LaNi2GeN (Cmcm), (100)-oriented surface, 3.7 Å film
functional: SG4
WF: 3.13 eV

MgHf2Ir3 (P4/mmm), (110)-oriented surface, 6.7 Å film
functional: PBEsol
WF: 4.48 eV

SrAu2AgZn2 (P-3m1), (10-10)-oriented surface, 11.6 Å film
functional: MS-B86bl
WF: 3.83 eV

IrRh2 (I41/amd), (001)-oriented surface, 5.7 Å film
functional: r2SCAN+SOC
WF: 5.19 eV

SrNiCu2 (R3m), (11-20) surface, 10.3 Å film
functional: MS1
WF: 3.19 eV

Sc4Pd2AuGa (R-3m), (10-10) surface, 4.0 Å film
functional: r²SCAN
WF: 3.28 eV

TiAu2 (I4/mmm), (101)-oriented surface, 15.8 Å film
functional: HSE06
remark: doubtful
WF: 4.80 eV

In2Ga2Se3Te, neutral point defect V_{Ga} (next to 1 In, 1 Se and 2 Te) in a sheet, 32-atom cell
functional: r²SCAN
remark: doubtful
WF: 5.90 eV

PtAuCuIn (I-4m2), (100) surface, 4.0 Å film
functional: PBEsol
remark: doubtful
WF: 4.52 eV

In2PAs (P-6m2), (11-20) surface, 5.8 Å film
functional: PBEsol+D3(BJ)
WF: 5.08 eV

ScMnSi, (100) film, about 8 Å thick (on the ordered crystal's own axes), with V for the outermost Mn
functional: SOGGA
WF: 3.95 eV

YbAl2Ge2, (0001)-oriented slab, about 14 Å thick, with Ga for the outermost Al
functional: PBEsol
WF: 4.43 eV

Zr3IrGa5 (P-62m), (10-10)-oriented surface, 23.0 Å film
functional: PBEsol
WF: 3.62 eV

BaPt4Si4 (I4/m), (100)-oriented surface, 4.2 Å film
functional: optPBE-vdW
WF: 4.66 eV

ZnTe (Pmmn), (001)-oriented surface, 8.6 Å film
functional: PBEsol
WF: 4.94 eV
experiment: ZnTe (F-43m): work function 5.43 eV

BiSb2GaSe6, Cd substituting for Ga in a sheet, 1 in 4
functional: HSE06
remark: doubtful
WF: 5.82 eV

YPd2Zn4 (P42/mnm), (100) surface, 7.3 Å film
functional: LDA
WF: 4.39 eV

MgIrRhAl (F-43m), (110) surface, 8.5 Å film
functional: r²SCAN
WF: 4.49 eV

ScZrZn2 (Cmcm), (010)-oriented surface, 4.7 Å film
functional: r2SCAN+D3(BJ)-ATM
WF: 3.46 eV

Fe3Al2 (Fdd2), (010) surface, 12.3 Å film
functional: r²SCAN
remark: doubtful: the cells may differ in a second way, such as a distortion that only some of them made, so their differences needn't come from the stated change
WF: 4.36 eV

Ti5O2 (C2/c), (001)-oriented surface, 5.4 Å film
functional: HSE06
WF: 3.06 eV

MoSi2-type Ti2Pd (I4/mmm), (101) surface, 8.8 Å film
functional: AM05
WF: 2.67 eV

PtPd4 (I4/m), (110)-oriented surface, 4.3 Å film
functional: HSE06
WF: 4.73 eV

Co2AgAl (P-6m2), (11-20) surface, 5.3 Å film
functional: r²SCAN
WF: 4.23 eV